Calculated properties

Calculations on ABW-type CsAlSiO₄ (+2.4% shear, axes [010] and [001]) with DFT-PBEsol yield a calculated smallest direct gap of 4.633 eV. Calculations on cubic potassium aluminate with HSE06@PBE yield a calculated smallest direct gap of 4.511 eV. With DFT-PBE, we obtain for RbF (Fm-3m) (-1% uniaxial strain along [110]) a calculated smallest direct gap of 5.652 eV. In the lab, unstrained RbF (NaCl structure, Fm-3m) shows a band gap of 10.3 eV. Calculations on Al3BN4 (Pm) (at 8 GPa) with GW (G0W0 from PBEsol) yield a calculated smallest direct gap of 6.074 eV.